First-principles data

Compound  System  Method  Remark  Bulk-to-segregation-site energy difference for the solute, substitutional in bulk IrAl as reference (negative = exothermic segregation) [eV]
Mg substituting for Ir at the Σ5 (310)[001] symmetric tilt grain boundary in CsCl-type IrAl  substituting for Ir 2.1 Å from the boundary plane, one solute atom per 0.85 nm²  r2SCAN  not checked against measurements  -0.46